r²SCAN run on GaAgCa (space group Pnma) finished: Ag 4d electron count per atom (filled states) = 9.8, normalized first moment of the occupied Ag 4d projected density of states about EF = -5.19 eV, Ga 4s electron count per atom (filled states) = 1.6, normalized first moment of the occupied Ga 4s projected density of states about EF = -6.15 eV, Ga 4p electron count per atom (filled states) = 2.9, normalized first moment of the occupied Ga 4p projected density of states about EF = -1.92 eV
r²SCAN+rVV10 run on SrPtAuBi2 (space group P21/m) finished: Bi 6p electron count per atom (filled states) = 3.6, normalized first moment of the occupied Bi 6p projected density of states about EF = -3.36 eV
r²SCAN run on AlZnAu6 (space group P-6m2) finished: Au 5d electron count per atom (filled states) = 9.7, normalized first moment of the occupied Au 5d projected density of states about EF = -4.90 eV, Zn 3d electron count per atom (filled states) = 10, normalized first moment of the occupied Zn 3d projected density of states about EF = -7.90 eV, Al 3p electron count per atom (filled states) = 2.6, normalized first moment of the occupied Al 3p projected density of states about EF = -4.45 eV
r²SCAN run on MgScY (space group P4/nmm) finished: Y 4d electron count per atom (filled states) = 2.4, normalized first moment of the occupied Y 4d projected density of states about EF = -0.98 eV, Sc 3d electron count per atom (filled states) = 1.7, normalized first moment of the occupied Sc 3d projected density of states about EF = -0.82 eV
r²SCAN run on Ga2Ag4La (space group Cmmm) finished: Ga 4s electron count per atom (filled states) = 1.2, normalized first moment of the occupied Ga 4s projected density of states about EF = -6.78 eV, Ga 4p electron count per atom (filled states) = 2.5, normalized first moment of the occupied Ga 4p projected density of states about EF = -2.51 eV
r²SCAN run on beta-magnesium molybdate finished: Mo 4d electron count per atom (filled states) = 3.4, occupied Mo 4d band center relative to the valence band maximum = -3.75 eV, O 2p electron count per atom (filled states) = 4.9, occupied O 2p band center relative to the valence band maximum = -2.10 eV
r²SCAN run on BaOs2P2 (space group I4/mmm) finished: Ba 5p electron count per atom (filled states) = 6.0, normalized first moment of the occupied Ba 5p projected density of states about EF = -14.00 eV, Os 5d electron count per atom (filled states) = 7.3, normalized first moment of the occupied Os 5d projected density of states about EF = -3.08 eV, P 3p electron count per atom (filled states) = 3.7, normalized first moment of the occupied P 3p projected density of states about EF = -4.80 eV
r²SCAN run on Ag2ZnC2O6 (space group R-3) finished: O 2p electron count per atom (filled states) = 4.9, occupied O 2p band center relative to the valence band maximum = -4.11 eV
r²SCAN+rVV10 run on YPb2TlCl8 (space group P2/m) finished: Tl 6s electron count per atom (filled states) = 2.0, occupied Tl 6s band center relative to the valence band maximum = -2.73 eV, Tl 6p electron count per atom (filled states) = 0.7, Pb 6s electron count per atom (filled states) = 2.0, occupied Pb 6s band center relative to the valence band maximum = -6.26 eV, Pb 6p electron count per atom (filled states) = 1.2
r²SCAN run on LaRh2Al10 (space group Cmcm) finished: La 5d electron count per atom (filled states) = 2.6, normalized first moment of the occupied La 5d projected density of states about EF = -3.02 eV, La 4f electron count per atom (filled states) = 0.2, normalized first moment of the occupied La 4f projected density of states about EF = -1.95 eV, Rh 4d electron count per atom (filled states) = 8.5, normalized first moment of the occupied Rh 4d projected density of states about EF = -3.72 eV
r²SCAN run on PbBaGeO4 (space group P212121) finished: Ba 5p electron count per atom (filled states) = 5.9, occupied Ba 5p band center relative to the valence band maximum = -10.31 eV, Pb 6s electron count per atom (filled states) = 1.8, occupied Pb 6s band center relative to the valence band maximum = -5.50 eV, Pb 6p electron count per atom (filled states) = 1.1, occupied Pb 6p band center relative to the valence band maximum = -2.26 eV
r²SCAN run on Zn3FeSc2 (space group R-3m) finished: Sc 3d electron count per atom (filled states) = 2.1, normalized first moment of the occupied Sc 3d projected density of states about EF = -1.54 eV, Fe 3d electron count per atom (filled states) = 6.8, normalized first moment of the occupied Fe 3d projected density of states about EF = -2.50 eV, Zn 3d electron count per atom (filled states) = 9.9, normalized first moment of the occupied Zn 3d projected density of states about EF = -7.32 eV
r²SCAN+rVV10 run on C28H40O2 (space group P-1) finished: C 2p electron count per atom (filled states) = 2.9, occupied C 2p band center relative to the valence band maximum = -4.39 eV, H 1s electron count per atom (filled states) = 0.7, occupied H 1s band center relative to the valence band maximum = -4.59 eV, O 2p electron count per atom (filled states) = 4.6, occupied O 2p band center relative to the valence band maximum = -2.95 eV
r²SCAN run on Pt9Zr2Mg (space group P4/mmm) finished: Zr 4d electron count per atom (filled states) = 2.9, normalized first moment of the occupied Zr 4d projected density of states about EF = -3.67 eV, Pt 5d electron count per atom (filled states) = 9.0, normalized first moment of the occupied Pt 5d projected density of states about EF = -3.46 eV
r²SCAN run on In2ScBa (space group P4/mmm) finished: In 5p electron count per atom (filled states) = 2.6, normalized first moment of the occupied In 5p projected density of states about EF = -1.94 eV
r²SCAN run on antimony oxychloride (space group P21/c) finished: Cl 3p electron count per atom (filled states) = 5.5, occupied Cl 3p band center relative to the valence band maximum = -1.86 eV